| Crystal | Case | Method | Remark | Result |
|---|---|---|---|---|
| amorphous oxide with a metal composition of In:Ga:Zn = 2:1:3 | O atom (bonded to 3 In and 1 Zn at 2.04 to 2.32 Å), pristine, quenched model 7 | LAK on r2SCAN geometries | such values missed their lab check; a learned potential made the glass | NQCC C_Q for ¹⁷O 3.42 MHz |
| amorphous In-Ga-Zn oxide (In:Ga:Zn = 1:2:1) | O atom (bonded to 1 In, 1 Ga and 2 Zn at 1.96 to 2.20 Å), defect-free, quenched sample 8 | LAK on r2SCAN geometries | such values missed their lab check; a learned potential made the glass; the sign means little, as η is near 1 | NQCC C_Q for ¹⁷O -2.22 MHz |
| amorphous Ga-Zn oxide (Ga:Zn = 2:1) | O atom (bonded to 1 Ga and 3 Zn at 1.87 to 2.05 Å), defect-free, quenched sample 4 | LAK on r2SCAN geometries | such values missed their lab check; a learned potential made the glass; the sign means little, as η is near 1 | NQCC C_Q for ¹⁷O 1.74 MHz |
| amorphous InGaZnO4 (a-InGaZnO4) | O atom (bonded to 1 In and 2 Ga; 2.96 Å from the defect) at an O vacancy holding one H (charge -1; as H on metal; the missing O was bonded to 1 In, 2 Ga and 1 Zn; nearest metals Zn at 1.9 Å, Ga at 1.9 Å, In at 2.5 Å, Ga at 2.9 Å and Ga at 3.1 Å) | r2SCAN | such values missed their lab check; a learned potential made the glass; it may ionize in a larger cell; metals trap two of the electrons, and in HSE06 such forms are almost never as stable as charge +1; includes a lasting rearrangement of the glass | NQCC C_Q for ¹⁷O 5.61 MHz; η (EFG) 0.35 |
| amorphous oxide with a metal composition of In:Ga:Zn = 3:1:2 | O atom (neighbours Ga at 1.85 Å (which has 4 O), Zn at 1.92 Å (3 O), In at 2.05 Å (5 O), Zn at 2.49 Å (6 O); 2.87 Å from the defect) at an O vacancy holding one H (charge +1; as H on metal; the missing O was bonded to 1 In and 2 Zn; nearest metals Zn at 1.9 Å, Zn at 2.0 Å, In at 2.1 Å, In at 3.3 Å and Ga at 3.4 Å) | LAK on r2SCAN geometries | such values missed their lab check; a learned potential made the glass | NQCC C_Q for ¹⁷O 3.90 MHz; η (EFG) 0.69 |
| amorphous oxide with a metal composition of In:Ga:Zn = 10:1:1 | O atom (bonded to 4 In; 2.90 Å from the defect) at two interstitial H from a split H2 (charge 0; as one H on metal and a hydroxyl; the metals nearest to either H are In at 1.9 Å, In at 2.0 Å, In at 2.5 Å, In at 2.6 Å and In at 2.7 Å) | r2SCAN | such values missed their lab check; a learned potential made the glass | NQCC C_Q for ¹⁷O 3.70 MHz; η (EFG) 0.86 |
| amorphous Ga-Zn oxide (Ga:Zn = 1:2) | O atom (bonded to 1 Ga and 2 Zn; 3.28 Å from the defect) at an O vacancy holding one H (charge -1; as H on metal; the missing O was bonded to 3 Ga; nearest metals Ga at 1.5 Å, Ga at 1.9 Å, Ga at 2.0 Å, Zn at 2.5 Å and Zn at 3.4 Å) | r2SCAN | such values missed their lab check; a learned potential made the glass; it may ionize in a larger cell; metals trap two of the electrons, and in HSE06 such forms are almost never as stable as charge +1 | NQCC C_Q for ¹⁷O 5.60 MHz; η (EFG) 0.75 |
| amorphous Ga-Zn-O with Ga:Zn = 5:1 | O atom (bonded to 3 Ga; 2.62 Å from the defect) at interstitial H (charge +1; as a hydroxyl; nearest metals Ga at 2.4 Å, Ga at 2.4 Å, Ga at 2.6 Å, Zn at 2.7 Å and Zn at 3.1 Å) | r2SCAN | such values missed their lab check; a learned potential made the glass; the sign means little, as η is near 1 | NQCC C_Q for ¹⁷O 4.73 MHz; η (EFG) 0.97 |
| amorphous In-Ga-O with In:Ga = 1:2 | O atom (bonded to 1 In and 2 Ga at 1.84 to 2.17 Å), pristine, quenched model 4 | LAK on r2SCAN geometries | such values missed their lab check; a learned potential made the glass | NQCC C_Q for ¹⁷O 5.74 MHz |
| amorphous oxide with a metal composition of In:Ga:Zn = 1:3:6 | O atom (bonded to 1 Ga and 2 Zn; 3.00 Å from the defect) at an O vacancy (charge +2; the missing O was bonded to 1 Ga and 3 Zn; nearest metals Zn at 2.0 Å, Zn at 2.0 Å, Ga at 2.2 Å, Zn at 2.8 Å and Ga at 3.0 Å) | HSE06 on r2SCAN geometries | such values missed their lab check; a learned potential made the glass; includes a lasting rearrangement of the glass; the sign means little, as η is near 1 | NQCC C_Q for ¹⁷O -4.43 MHz |
| amorphous In-Ga-O with In:Ga = 1:5 | O atom (bonded to 1 In and 2 Ga; 2.92 Å from the defect) at interstitial H (charge -1; as H on metal; nearest metals In at 1.8 Å, Ga at 2.5 Å, Ga at 2.7 Å, Ga at 2.9 Å and Ga at 3.0 Å) | LAK on r2SCAN geometries | such values missed their lab check; a learned potential made the glass; usually not the lowest form at this charge | NQCC C_Q for ¹⁷O 6.14 MHz |
| amorphous In-Ga-O with In:Ga = 1:1 | O atom (bonded to 3 In and 1 Ga; 3.65 Å from the defect) at an O vacancy (charge 0; the missing O was bonded to 2 In and 2 Ga; nearest metals Ga at 1.3 Å, In at 1.9 Å, In at 2.2 Å, Ga at 2.6 Å and Ga at 3.6 Å) | r2SCAN | such values missed their lab check; a learned potential made the glass | NQCC C_Q for ¹⁷O -3.30 MHz; η (EFG) 0.59 |
| amorphous Ga-Zn-O with Ga:Zn = 1:1 | O atom (bonded to 2 Ga and 1 Zn; 3.18 Å from the defect) at interstitial H (charge -1; as a hydroxyl; nearest metals Zn at 2.6 Å, Ga at 2.6 Å, Zn at 2.7 Å, Zn at 2.8 Å and Ga at 2.9 Å) | HSE06 on r2SCAN geometries | such values missed their lab check; a learned potential made the glass; metals trap two of the electrons; the sign means little, as η is near 1 | NQCC C_Q for ¹⁷O 4.46 MHz |
| amorphous In-Zn-O with In:Zn = 1:3 | O atom (of a hydroxyl; neighbours Zn at 2.00 Å (which has 4 O), Zn at 2.01 Å (4 O), In at 2.24 Å (3 O); H at 1.006 Å; 1.01 Å from the defect) at interstitial H (charge -1; as a hydroxyl; nearest metals Zn at 2.3 Å, Zn at 2.4 Å, Zn at 2.4 Å, In at 2.7 Å and Zn at 2.8 Å) | LAK on r2SCAN geometries | such values missed their lab check; a learned potential made the glass; it may ionize in a larger cell; metals trap two of the electrons, and in HSE06 such forms are almost never as stable as charge +1; includes a lasting rearrangement of the glass | NQCC C_Q for ¹⁷O -3.96 MHz; η (EFG) 0.46 |
| amorphous In-Ga-Zn oxide (In:Ga:Zn = 5:1:6) | O atom (bonded to 1 In, 1 Ga and 1 Zn; to 1 In, 1 Ga and 2 Zn without the defect; 3.40 Å from the defect) at interstitial H (charge -1; as a hydroxyl; nearest metals Zn at 2.2 Å, Zn at 2.4 Å, In at 2.5 Å, Zn at 2.7 Å and In at 2.7 Å) | LAK on r2SCAN geometries | such values missed their lab check; a learned potential made the glass; it may ionize in a larger cell; metals trap two of the electrons, and in HSE06 such forms are almost never as stable as charge +1 | NQCC C_Q for ¹⁷O 4.92 MHz |
| amorphous Ga2O3 (a-Ga2O3) | O atom (bonded to 3 Ga at 1.86 to 1.89 Å), pristine, quenched model 8 | r2SCAN with semicore states | such values missed their lab check; a learned potential made the glass | NQCC C_Q for ¹⁷O 5.73 MHz |
| amorphous oxide with a metal composition of In:Ga:Zn = 1:1:2 | O atom (bonded to 2 Ga and 1 Zn; 3.49 Å from the defect) at interstitial H (charge +1; as a hydroxyl; nearest metals Ga at 2.5 Å, Zn at 2.6 Å, Ga at 2.7 Å, In at 2.7 Å and In at 2.8 Å) | HSE06 on r2SCAN geometries | such values missed their lab check; a learned potential made the glass; includes a lasting rearrangement of the glass | NQCC C_Q for ¹⁷O 5.66 MHz |
| amorphous oxide with a metal composition of In:Ga:Zn = 1:1:4 | O atom (bonded to 1 Ga and 2 Zn; 2.89 Å from the defect) (the lower in coupling of 2 such) at interstitial H (charge -1; as H on metal; nearest metals Zn at 1.6 Å, Ga at 2.2 Å, Ga at 2.6 Å, Ga at 3.0 Å and Zn at 3.1 Å) | LAK on r2SCAN geometries | such values missed their lab check; a learned potential made the glass; usually not the lowest form at this charge; includes a lasting rearrangement of the glass | NQCC C_Q for ¹⁷O 4.26 MHz |
| amorphous In-Zn-O with In:Zn = 1:5 | O atom (neighbours Zn at 1.91 Å (which has 3 O), Zn at 2.07 Å (4 O), Zn at 2.14 Å (4 O), In at 2.14 Å (5 O); 2.35 Å from the defect) at an O vacancy (charge +2; the missing O was bonded to 1 In and 3 Zn; nearest metals Zn at 1.7 Å, Zn at 1.9 Å, Zn at 2.5 Å, In at 2.7 Å and Zn at 3.3 Å) | r2SCAN | such values missed their lab check; a learned potential made the glass; includes a lasting rearrangement of the glass | NQCC C_Q for ¹⁷O -3.21 MHz; η (EFG) 0.62 |
| amorphous oxide with a metal composition of In:Ga:Zn = 2:3:1 | O atom (bonded to 4 In; 2.50 Å from the defect) at an O vacancy with one H 6.0 Å away (charge -1; as H on metal; the missing O was bonded to 1 In and 2 Ga; the metals nearest to the vacant site are In at 2.0 Å, Zn at 2.3 Å, Ga at 2.5 Å, Ga at 3.0 Å and In at 3.1 Å) | HSE06 on r2SCAN geometries | such values missed their lab check; a learned potential made the glass; it may ionize in a larger cell; metals trap two of the electrons, and in HSE06 such forms are almost never as stable as charge +1 | NQCC C_Q for ¹⁷O 2.12 MHz |
| amorphous In-Ga-Zn oxide (In:Ga:Zn = 1:4:1) | O atom (bonded to 1 In and 2 Ga; 3.05 Å from the defect) at interstitial H (charge -1; as H on metal; nearest metals In at 1.8 Å, In at 3.0 Å, Ga at 3.1 Å, Ga at 3.2 Å and Ga at 3.2 Å) | LAK on r2SCAN geometries | such values missed their lab check; a learned potential made the glass; usually not the lowest form at this charge; includes a lasting rearrangement of the glass | NQCC C_Q for ¹⁷O 3.69 MHz |
| amorphous In-Ga-Zn oxide (In:Ga:Zn = 3:2:1) | O atom (bonded to 2 In and 2 Ga; 3.11 Å from the defect) at an O vacancy holding one H (charge -1; as H on metal; the missing O was bonded to 1 In, 1 Ga and 1 Zn; nearest metals Zn at 1.9 Å, Ga at 1.9 Å, In at 2.2 Å, Ga at 3.2 Å and In at 3.7 Å) | HSE06 on r2SCAN geometries | such values missed their lab check; a learned potential made the glass; metals trap two of the electrons, and in HSE06 such forms are almost never as stable as charge +1 | NQCC C_Q for ¹⁷O 2.20 MHz |
| amorphous oxide with a metal composition of In:Ga:Zn = 1:3:2 | O atom (bonded to 3 Ga at 1.83 to 2.02 Å), pristine, quenched model 6 | LAK on r2SCAN geometries | such values missed their lab check; a learned potential made the glass | NQCC C_Q for ¹⁷O 3.01 MHz |
| amorphous In-Ga-O with In:Ga = 2:1 | O atom (bonded to 3 In; 3.27 Å from the defect) at an O vacancy (charge +2; the missing O was bonded to 3 In and 1 Ga; nearest metals In at 2.4 Å, Ga at 2.5 Å, In at 2.5 Å, In at 2.6 Å and Ga at 3.3 Å) | r2SCAN | such values missed their lab check; a learned potential made the glass; includes a lasting rearrangement of the glass | NQCC C_Q for ¹⁷O 3.86 MHz; η (EFG) 0.28 |
| amorphous In-Zn-O with In:Zn = 1:2 | O atom (bonded to 2 In and 2 Zn; 3.81 Å from the defect) at interstitial H (charge -1; as H on metal; nearest metals Zn at 1.6 Å, Zn at 1.8 Å, Zn at 2.5 Å, In at 2.9 Å and Zn at 3.3 Å) | r2SCAN | such values missed their lab check; a learned potential made the glass; usually not the lowest form at this charge | NQCC C_Q for ¹⁷O 2.07 MHz; η (EFG) 0.42 |
| amorphous oxide with a metal composition of In:Ga:Zn = 2:1:1 | O atom (bonded to 1 In, 1 Ga and 1 Zn; 3.97 Å from the defect) at interstitial H (charge +1; as a hydroxyl; nearest metals Zn at 2.5 Å, In at 2.5 Å, Ga at 2.7 Å, In at 2.7 Å and In at 2.9 Å) | LAK on r2SCAN geometries | such values missed their lab check; a learned potential made the glass; includes a lasting rearrangement of the glass | NQCC C_Q for ¹⁷O 2.73 MHz |
| amorphous In-Ga-Zn oxide (In:Ga:Zn = 3:1:1) | O atom (bonded to 4 In at 2.13 to 2.59 Å), defect-free, quenched sample 8 | r2SCAN with semicore states | such values missed their lab check; a learned potential made the glass | NQCC C_Q for ¹⁷O 4.25 MHz |
| amorphous Ga-Zn-O with Ga:Zn = 1:5 | O atom (bonded to 1 Ga and 2 Zn; 2.96 Å from the defect) at an O vacancy holding one H (charge +1; as H on metal; the missing O was bonded to 1 Ga and 3 Zn; nearest metals Ga at 1.7 Å, Zn at 2.0 Å, Zn at 2.3 Å, Zn at 2.4 Å and Zn at 3.4 Å) | LAK on r2SCAN geometries | such values missed their lab check; a learned potential made the glass | NQCC C_Q for ¹⁷O 3.68 MHz |
| amorphous In2O3 (a-In2O3) | O atom (bonded to 3 In; 3.68 Å from the defect) at interstitial H (charge -1; as a hydroxyl; nearest metals In at 2.6 Å, In at 2.7 Å, In at 2.7 Å, In at 2.9 Å and In at 3.5 Å) | LAK on r2SCAN geometries | such values missed their lab check; a learned potential made the glass; it may ionize in a larger cell; metals trap two of the electrons, and in HSE06 such forms are almost never as stable as charge +1; includes a lasting rearrangement of the glass | NQCC C_Q for ¹⁷O 4.53 MHz |
| amorphous oxide with a metal composition of In:Ga:Zn = 5:1:3 | O atom (bonded to 3 In and 1 Zn at 1.98 to 2.28 Å), pristine, quenched model 5 | r2SCAN with semicore states | such values missed their lab check; a learned potential made the glass | NQCC C_Q for ¹⁷O -1.19 MHz |
| amorphous In-Zn oxide (In:Zn = 2:1) | O atom (bonded to 2 In and 2 Zn at 2.03 to 2.21 Å), defect-free, quenched sample 4 | LAK on r2SCAN geometries | such values missed their lab check; a learned potential made the glass | NQCC C_Q for ¹⁷O 3.16 MHz |